Crystal  Space group  System  Method  Calculated energy gap [eV]  lab value
wurtzite gallium arsenide  -  -  GW (G0W0@PBE)  0.95  GaAs (F-43m): band gap 1.43 eV (bulk)
ordered W0.5Mo0.5S0.5Se1.5  P3m1  (0001) in-plane biaxial strain of -1%  GW (G0W0@PBE)  1.17  -
N8 Si3 Zr3  P-6  -  HSE06@PBE  3.31  -
aluminum nitride  -  -  mBJ  5.34  band gap 6.2 eV (adamantine, 300 K)
Co1 Fe1 Ga2  P4/mmm  [110] axis strained uniaxially by -3.6%  WC  0.00  -
sodium niobate  Amm2  [010] axis strained uniaxially by -2%  HSE06@PBE  3.92  unstrained NaNbO3 (perovskite, Pbcm): band gap 3.3 eV
La4 Lu1 Sc3 Si4  C2/m  [001] axis strained uniaxially by +0.5%  PBE  0.00  -
Ga3P2As  P3m1  +1.6% biaxial strain in the (0001) plane, other dimensions held  LDA+SOC  0.82  -